Computed values

When trigonal Bi$_2$MgI$_2$ [#164] is calculated with r2SCAN+rVV10, the theoretical direct gap E$_g$^dir is 0.67 eV. We ran r2SCAN+rVV10, from the optical spectrum on ThCr2Si2-type YIr$_2$Si$_2$ and found that its plasma frequency of the conduction electrons is 4.50 eV. We ran hybrid DFT (HSE06) on tetragonal Li$_4$NH [#88] and found that its theoretical direct gap E$_g$^dir is 3.39 eV. When LiRaP [P4/nmm] is calculated with r2SCAN+rVV10 with independent particles and HSE06's gap, at long wavelengths, the long-wavelength birefringence in the independent-particle approximation is 0.215 and the static refractive index in the independent-particle approximation is 2.93. When HfTiN2 [R-3m] is calculated with DFT (r2SCAN), the formation energy from the elements is -1.89 eV/atom. When cubic LiMgPtAl [#216] is calculated with r2SCAN, for the best-conducting or the mean polarisation, the energy of the lowest-lying plasmon mode for the most conducting or the mean polarization is 6.89 eV. We ran r2SCAN+rVV10 on monoclinic PtSi$_2$P$_2$ [#4] and found that its atomic volume is 16.6 Å3/atom. When monoclinic SbSeI [#12] (gap: own, wavelength: 589, thickness: 500) is calculated with r2SCAN+D4 with independent particles and r2SCAN+D4's gap, where absorption reaches 1 per μm (remark: by direct transitions alone, 0.29 eV above the indirect gap), the photon energy at which the absorption coefficient reaches 1 μm⁻¹ is 1.71 eV. When monoclinic ZrTi$_2$S$_6$ [#11] is calculated with hybrid DFT (HSE06), the theoretical direct gap E$_g$^dir is 1.13 eV. We ran DFT (r2SCAN) on cubic RuBe$_3$ [#225] and found that its theoretical band-gap energy is 0.00 eV. We ran DFT-PBEsol on tetragonal HfVP [#139] and found that its atomic volume is 14.7 Å3/atom. When tetragonal TlCuBe$_2$Te$_4$ [#121] is calculated with DFT (r2SCAN), the atomic volume is 26.8 Å3/atom.